Q: What does PBEsol ΔSCF on r²SCAN geometries give for Be at the Ga position neighboring P at the N position in α-gallium(III) nitride (charge -1, atom: P with 1 Be at 2.08 Å and 3 Ga at 2.20 to 2.21 Å, part of the defect) (remark: such values missed their lab check, which had only other elements)?
A: The P 2p binding energy minus that of phosphorus substituting for gallium in charge state +2 is -6.51 eV.

Task: estimate the optB88-vdW on rev-vdW-DF2 geometries result for an ordered monolayer of the carboxylic acid C5H10O2 (R-COOH → RCOO* + ½ H2, R = butyl) on (111) face of bare palladium (4.36 molecules/nm², 2 per cell) (remark: not checked against measurements; r2SCAN+rVV10's magnetism here may be an artefact; noisy by about 0.05 eV).
Answer: substrate work function before coating 5.57 eV

Q: What does HSE06 (relaxed in HSE06) give for Cl_O in amorphous In-Ga oxide (In:Ga = 2:1) (remark: a learned potential made the glass; not checked against measurements; only 4 of 8 sites gave a value; the sites that gave a value needn't be typical; some of the neutral vacancies are shallow in r2SCAN, and may ionise in a larger cell)?
A: The standard deviation over sites of the Fermi level, counted upwards from the conduction band minimum, at which the ion takes two electrons and parts into a neutral O vacancy and a distant ion (charge +1) is 0.34 eV.

Q: What does r²SCAN+rVV10//rev-vdW-DF2 give for the reaction NiCl2* → NiCl* + Cl* on Si-terminated NiSi2(111) precovered with 15.6 Si per nm² (1.15 nm² cell) (remark: this method puts whole depositions too far uphill; an adsorbed state may be short-lived; it may split as it lands)?
A: The ΔrE for separately adsorbed species is -0.40 eV.

Q: What does DFT-r2SCAN give for a Ga atom (bonded to 4 O; to 5 O without the defect; 2.04 Å from the defect) at an O vacancy (charge 0; the missing O was bonded to 2 In and 2 Ga; nearest metals In at 2.0 Å, Ga at 2.0 Å, Ga at 2.4 Å, In at 2.9 Å and In at 3.4 Å) in a-InGaO (In:Ga = 1:1) (remark: such values missed their lab check; a learned potential made the glass)?
A: The quadrupole interaction constant C_Q of the ⁷¹Ga nucleus is 14.1 MHz and the EFG tensor asymmetry is 0.48.

Task: estimate the binary-encounter-Bethe (BEB) theory on G0W0 levels//ωB97X-D3(BJ) result for gaseous TeH(NEt2) (name: (diethylamido)hydridotellurium) (remark: not checked against measurements).
Answer: total electron ionization cross section at 10 eV 0.827 Å², total electron ionization cross section at 12 eV 1.89 Å², total electron ionization cross section at 15 eV 4.29 Å², total electron ionization cross section at 20 eV 8.88 Å², total electron ionization cross section at 30 eV 15.2 Å² and total electron ionization cross section at 50 eV 19.7 Å²

Q: What does r²SCAN+rVV10 give for the reaction Sn-O + H2 → Sn-H + H-O of one molecule with one Sn-O bond in ZnSnO3 glass (one site selected for a low-lying product, d(Sn–O) = 1.96 Å, attacked Sn with 5 O neighbors, leaving O with 1 Sn and 2 Zn, ∠ at O = 110° and 112° from this bond) (remark: a learned potential made the glass)?
A: The ZPE(pre-reaction complex) − ZPE(free molecule) − ZPE(empty glass) is 0.17 eV.

Task: estimate the r²SCAN on HSE06 geometries result for Ta on Sn's site next to Zn on Sn's site in rutile SnO2 (P42/mnm) (charge 0, spin 1/2, about Cs symmetry, nucleus: Sn with 6 O at 2.00 to 2.17 Å, 2.17 Å from the atom with the most spin).
Answer: integrated spin magnetization in the atom's Voronoi volume -0.007 electrons

Task: estimate the optB88-vdW//rev-vdW-DF2 result for the reaction Cu(CH3N(CH2)CH2CH(CH3)O)(dmap)* → Cu(dmap)* + CH3N(CH2)CH2CH(CH3)O* on Al/Cu-terminated θ-CuAl2(101) (dmap: 1-dimethylamino-2-propoxide) (remark: this method puts whole depositions too far uphill; the surface itself rearranges).
Answer: ΔrE for separately adsorbed species -1.11 eV

Q: What does binary-encounter-Bethe (BEB) theory on G0W0 levels//ωB97X-D3(BJ) give for gaseous AlCl(NHMe) (name: chloro(methylamido)aluminium) (remark: not checked against measurements)?
A: The total electron ionization cross section at 10 eV is 0.284 Å², the total electron ionization cross section at 12 eV is 0.858 Å², the total electron ionization cross section at 15 eV is 2.44 Å², the total electron ionization cross section at 20 eV is 5.41 Å², the total electron ionization cross section at 30 eV is 9.23 Å² and the total electron ionization cross section at 50 eV is 12.0 Å².

Task: estimate the RPBE result for rhodium metal (Rh) (Fm-3m) (uniaxial strain ⊥ (110), zero transverse strain) (remark: past the first instability in r2SCAN).
Answer: true tensile stress σ at ε = 48% 30.4 GPa, true tensile stress σ at ε = 51% 30.3 GPa, true tensile stress σ at ε = 54% 30.0 GPa and true tensile stress σ at ε = 57% 29.5 GPa

Task: estimate the ωB97M-V/C-PCM//B3LYP-D4 result for the breaking of the Al-P bond in a cluster model of AlP, Al(OH)2(H2O)-PH2, on reaction with HF in the aqueous phase (adduct-free direct alternative to the lowest reaction path identified, at 1 M etchant with 3 more explicit waters) (remark: this method missed its lab check; the metal has fewer neighbors than in many solids, so may react far more easily than its film; the metal may hold too few waters; ωB97M-V's barriers on metals are below measured ones).
Answer: Δ‡G at 25 °C (greatest increase from the reactants or any preceding local minimum) 41.4 kJ mol⁻¹